Calculated properties

## pristine TiN(100), reaction Co(CO)3(NO) → Co(CO)2(NO)* + CO*, at a gas pressure of 10 Pa, in a 1.16 nm² simulation cell
transition-state theory on r²SCAN+rVV10 results
remark: this method missed its lab check on sticking probabilities; a structure isn't fully relaxed; from a constrained structure, not a true saddle; its electronic state is in doubt; the adsorbed molecule has a nearly broken bond; the product can fall back, so it assumes a further step that takes 1 s; with estimated vibrations
base-10 logarithm of the per-site net rate in s⁻¹ at 150 °C, assuming no competing reactions: -4.5
base-10 logarithm of the per-site net rate in s⁻¹ at 250 °C, assuming no competing reactions: -3.5
base-10 logarithm of the per-site net rate in s⁻¹ at 350 °C, assuming no competing reactions: -2.8
base-10 logarithm of the per-site net rate in s⁻¹ at 450 °C, assuming no competing reactions: -2.4

## bare C54-TiSi2(001), reaction C2H5O* → C2H5* + O* at a full inhibitor layer of ethanol (bound by EtOH → C2H5O* + H*; 5.1 per nm²), 1.57 nm² cell
transition-state theory on optB88-vdW//r²SCAN+rVV10 results
remark: r2SCAN+rVV10 missed its lab check on layers' densities and losses; a lower path may exist; other bonds change too; the loss may only thin the layer; the product can fall back, so it assumes a further step that takes 1 s; the products may lie far above their lowest places; the slab has a lower form; with estimated vibrations
base-10 logarithm of the per-site net rate in s⁻¹ at 150 °C, assuming no competing reactions: -4.8
base-10 logarithm of the per-site net rate in s⁻¹ at 250 °C, assuming no competing reactions: -1.4
base-10 logarithm of the per-site net rate in s⁻¹ at 350 °C, assuming no competing reactions: -0.5
base-10 logarithm of the per-site net rate in s⁻¹ at 450 °C, assuming no competing reactions: -0.4

## amorphous Ta2O5 with 4.7 OH per nm² after the reaction O-H* + Ru(EtCp)(NC4H4) → O-Ru(EtCp)* + pyrrole, reaction Ru(EtCp)* + H2 → RuH(EtCp)* + H* (with that H on an atom that held the fragment), at a gas pressure of 10 Pa, in a 1.27 nm² simulation cell
transition-state theory on r²SCAN+rVV10 results
remark: not checked against measurements; one patch of a glass that a learned potential made; the product can fall back, so it assumes a further step that takes 1 s; the slab has a lower form; with estimated vibrations
base-10 logarithm of the per-site net rate in s⁻¹ at 150 °C, assuming no competing reactions: -17.8
base-10 logarithm of the per-site net rate in s⁻¹ at 250 °C, assuming no competing reactions: -16.6
base-10 logarithm of the per-site net rate in s⁻¹ at 350 °C, assuming no competing reactions: -15.8
base-10 logarithm of the per-site net rate in s⁻¹ at 450 °C, assuming no competing reactions: -15.3

## β-Si3N4(0001) with 6.0 OH and 6.0 NH per nm², carrying the product of O-H* + MoCp2H2 → O-MoH(C5H5)2* + H2, reaction MoH(C5H5)2* + H2 → MoH2(C5H5)2* + H* (with that H on an atom that held the fragment, and then MoC10H12 leaves to the gas), at a gas pressure of 10 Pa, in a 1.50 nm² simulation cell
transition-state theory on rev-vdW-DF2//r²SCAN+rVV10 results
remark: not checked against measurements; an upper limit; the slab has a lower form
base-10 logarithm of the per-site net rate in s⁻¹ at 150 °C, assuming no competing reactions: -12.5
base-10 logarithm of the per-site net rate in s⁻¹ at 250 °C, assuming no competing reactions: -9.5
base-10 logarithm of the per-site net rate in s⁻¹ at 350 °C, assuming no competing reactions: -7.5
base-10 logarithm of the per-site net rate in s⁻¹ at 450 °C, assuming no competing reactions: -6.0

## Mo(110) (clean surface), reaction Ta(NtBu)(NMe2)3 → Ta(NtBu)(NMe2)2* + NMe2* (Ta(NtBu)(NMe2)3 = (tert-butylimido)tris(dimethylamido)tantalum) at a full inhibitor layer of (dimethylamino)trimethylsilane (bound by SiMe3(NMe2) → SiC5H14N* + ½ H2; 2.0 per nm²), less one molecule per cell,, at a gas pressure of 10 Pa, in a 1.54 nm² simulation cell
transition-state theory on r²SCAN+rVV10 results
remark: not checked against measurements; the product can fall back, so it assumes a further step that takes 1 s; with estimated vibrations
base-10 logarithm of the per-site net rate in s⁻¹ at 150 °C, assuming no competing reactions: -2.9
base-10 logarithm of the per-site net rate in s⁻¹ at 250 °C, assuming no competing reactions: -2.2
base-10 logarithm of the per-site net rate in s⁻¹ at 350 °C, assuming no competing reactions: -1.8

## amorphous HfO2 with 6.7 OH per 100 Å² of surface, reaction O-H* + Hf(NMe2)4 → O-Hf(NMe2)3* + HNMe2 (Hf(NMe2)4 = tetrakis(dimethylamido)hafnium) at a full inhibitor layer of benzotriazole (bound by benzotriazole + OH* → C6H4N3* + H2O; 4.2 per nm²), less one molecule per cell,, at a gas pressure of 10 Pa, in a 1.19 nm² simulation cell
transition-state theory on HSE06-D3(BJ)//r²SCAN+rVV10 results
remark: not checked against measurements; a lower path may exist; a surface atom is drawn up, over an unknown barrier; an unconfirmed saddle; one patch of a glass that a learned potential made; with estimated vibrations
base-10 logarithm of the per-site net rate in s⁻¹ at 150 °C, assuming no competing reactions: -26.7
base-10 logarithm of the per-site net rate in s⁻¹ at 250 °C, assuming no competing reactions: -22.7
base-10 logarithm of the per-site net rate in s⁻¹ at 350 °C, assuming no competing reactions: -19.9

## (101) surface of α-cristobalite SiO2 with an areal chlorine density of 4.9 nm⁻², reaction MoOCl4 → MoOCl4* (with its Mo=O added across a bond of the surface's Si, which opens), at a gas pressure of 10 Pa, in a 1.63 nm² simulation cell
transition-state theory on rev-vdW-DF2//r²SCAN+rVV10 results
remark: this method missed its lab check on sticking probabilities; the product can fall back, so it assumes a further step that takes 1 s; with estimated vibrations
base-10 logarithm of the per-site net rate in s⁻¹ at 150 °C, assuming no competing reactions: -34.1
base-10 logarithm of the per-site net rate in s⁻¹ at 250 °C, assuming no competing reactions: -30.2
base-10 logarithm of the per-site net rate in s⁻¹ at 350 °C, assuming no competing reactions: -27.5
base-10 logarithm of the per-site net rate in s⁻¹ at 450 °C, assuming no competing reactions: -25.6

## Cu(111) (clean surface), reaction [C2H3O2]* + HfCp(OMe)3 → OMe* + [C2H3O2]Hf(C5H5)(OMe)2* (HfCp(OMe)3 = (cyclopentadienyl)trimethoxohafnium) at a full inhibitor layer of acetic acid (bound by AcOH → C2H3O2* + ½ H2; 6.7 per nm²), less one molecule per cell,, at a gas pressure of 10 Pa, in a 1.48 nm² simulation cell
transition-state theory on rev-vdW-DF2//r²SCAN+rVV10 results
remark: not checked against measurements; the product can fall back, so it assumes a further step that takes 1 s; with estimated vibrations
base-10 logarithm of the per-site net rate in s⁻¹ at 150 °C, assuming no competing reactions: -13.4
base-10 logarithm of the per-site net rate in s⁻¹ at 250 °C, assuming no competing reactions: -13.0
base-10 logarithm of the per-site net rate in s⁻¹ at 350 °C, assuming no competing reactions: -13.5